Calculated properties

a mean-field microkinetic model on r2SCAN+rVV10//rev-vdW-DF2 (worse than guessing on published processes) gives thermally activated atomic layer deposition of Ir on iridium (211) from Ir(hexafluoroacetylacetonato)(CO)2, O2 and H2 dosed in that order (doses: 10 Pa for 2 s then 100 Pa for 10 s then 100 Pa for 10 s, with 5 s purges, hfac: hexafluoroacetylacetonate) (remark: this model missed its lab check; every site acts as a step edge in the model; the precursor already loosens a ligand as it lands; the model has no sink for the precursor's carbon, so any that stays limits growth; no growth of Ir, with solid C favoured; that may be false, as this functional puts deposition too far uphill) a net Ir growth per cycle (100 °C) of 0.0080 atoms/nm².